First-principles data

Task: estimate the MACE-MPA-0 (machine-learned potential) result for a (100)-oriented surface of V3RuCo2Si3 (Imm2, orthorhombic) (5.8 Å film).
Answer: surface energy 1.6 J/m²

Task: estimate the PBE result for ordered Ge0.5Si0.5O2 (C2, monoclinic).
Answer: electron effective mass 0.66 electron masses

Task: estimate the LDA result for a Mg dopant on a Ga site (MgGa) in Cd2GaTaP4 (Pmm2, orthorhombic) (1 in 4).
Answer: computed gap between filled and empty levels 0.000 eV

Task: estimate the PW91 result for a neutral H interstitial in HfTi7Si8 (Pm) (32-atom cell).
Answer: density of states within about 0.4 eV of the Fermi level 0.395 states/eV per atom